When tetragonal La2Cu3InSn4 [P-4m2] is calculated with r²SCAN, the unscreened Drude plasma energy is 2.65 eV, the lowest principal unscreened plasma frequency is 1.41 eV, the lowest-energy plasmon is 12.92 eV, the solar energy absorption of an opaque layer is 41 %, the visible light transmittance of a 10 nm film is 19 % and the energy width ΔE of the hyperbolic window is 0.00 eV.

When tetragonal Y5Bi4S [I4/m] is calculated with r²SCAN+rVV10, the unscreened Drude plasma energy is 3.02 eV, the lowest-energy plasmon is 15.21 eV, the solar energy absorption of an opaque layer is 62 %, the visible light transmittance of a 10 nm film is 34 %, the energy width ΔE of the hyperbolic window is 0.00 eV and the average interband ε₂ between 800 and 2500 nm is 5.1.

When Zr5Ga3S [P63/mcm] is calculated with r²SCAN, the unscreened Drude plasma energy is 2.35 eV, the lowest principal unscreened plasma frequency is 2.18 eV, the lowest-energy plasmon is 17.03 eV, the solar energy absorption of an opaque layer is 48 %, the visible light transmittance of a 10 nm film is 26 % and the energy width ΔE of the hyperbolic window is 0.00 eV.

When tetragonal EuCu6P2 [P4/mmm] is calculated with r²SCAN, the unscreened Drude plasma energy is 4.59 eV, the lowest-energy plasmon is 15.44 eV, the −ε′/ε″ (633 nm) is 0.27, the solar energy absorption of an opaque layer is 42 %, the visible light transmittance of a 10 nm film is 38 % and the energy width ΔE of the hyperbolic window is 0.00 eV.

When HP-LaPtSn is calculated with r²SCAN, the unscreened Drude plasma energy is 2.09 eV, the lowest principal unscreened plasma frequency is 1.60 eV, the lowest-energy plasmon is 13.48 eV, the −ε′/ε″ (633 nm) is 0.03, the solar energy absorption of an opaque layer is 47 % and the visible light transmittance of a 10 nm film is 24 %.

When Rh5Al [Cmmm] is calculated with r²SCAN, the unscreened Drude plasma energy is 4.81 eV, the lowest principal unscreened plasma frequency is 3.41 eV, the lowest-energy plasmon is 22.48 eV, the −ε′/ε″ (633 nm) is 0.61, the solar energy absorption of an opaque layer is 25 % and the visible light transmittance of a 10 nm film is 13 %.

We ran r²SCAN on orthorhombic Ba3Sn9Bi2 [Immm] and found that its unscreened Drude plasma energy is 3.71 eV, its lowest principal unscreened plasma frequency is 2.21 eV, its lowest-energy plasmon is 11.27 eV, its −ε′/ε″ (633 nm) is 0.20, its solar energy absorption of an opaque layer is 35 % and its visible light transmittance of a 10 nm film is 16 %.

We ran r²SCAN on YRuAl5 [P4/mmm] and found that its unscreened Drude plasma energy is 4.74 eV, its lowest principal unscreened plasma frequency is 4.02 eV, its lowest-energy plasmon is 16.17 eV, its −ε′/ε″ (633 nm) is 0.03, its solar energy absorption of an opaque layer is 44 % and its visible light transmittance of a 10 nm film is 28 %.